Computed values

silanol-terminated SiO₂ (α-cristobalite, (101) face) with 4.9 single ≡Si–OH sites per nm², surface O atom (bonded to Si; accepting an H bond from N, accepting 2 H bonds from O; level with the adsorbate-free surface's top heavy atom) beside reacted N,N'-diisopropyl-N'',N''-dimethylguanidine (turned into C9H22N3 (with H from the slab, with no bond to the surface)), surface concentration Γ = 0.61 nm⁻²; PBEsol ΔSCF on r²SCAN+rVV10 geometries (remark: its lab check passed, but had no case like this; other products may be lower); O 1s BE (vs. E_vac of the adsorbate-free surface, one-point calibration to experiment): 535.56 eV; O 1s BE shift from the substrate signal: -2.38 eV
α-Al₂O₃ (0001) (hydroxylated, bridging OH: 15.3 nm⁻²), surface O atom (bonded to Al, and to Ta of the adsorbate; 0.4 Å above the adsorbate-free surface's top heavy atom) beside the adsorbed product of the step O-H* + Ta(NMe2)5 → O-Ta(NMe2)4* + HNMe2, surface concentration Γ = 0.73 nm⁻²; r²SCAN ΔSCF on r²SCAN+rVV10 geometries (remark: its lab check passed, but had no case like this; the product may have lower forms); O 1s BE (vs. E_vac of the adsorbate-free surface, one-point calibration to experiment): 534.23 eV; O 1s BE shift from the substrate signal: -0.01 eV; initial-state component of the O 1s binding energy shift with respect to the substrate line: 0.75 eV; ΔBE_final(O 1s) vs. substrate peak: -0.76 eV
hydroxylated monoclinic HfO2(-111), with 2.3 terminal OH and 2.3 bridging OH per nm², surface O atom (bonded to Hf, and to Hf of the adsorbate; accepting an H bond from O; level with the adsorbate-free surface's top heavy atom) beside the adsorbed product of the step O-H* + Hf(NEt2)4 → O-Hf(NEt2)3* + HNEt2, coverage 0.76 per nm²; r²SCAN ΔSCF on r²SCAN+rVV10 geometries (remark: its lab check passed, but had no case like this; the product may have lower forms); O 1s BE (vs. E_vac of the adsorbate-free surface, one-point calibration to experiment): 534.82 eV; O 1s BE shift from the substrate signal: -0.39 eV; initial-state component of the O 1s binding energy shift with respect to the substrate line: -0.38 eV; ΔBE_final(O 1s) vs. substrate peak: -0.01 eV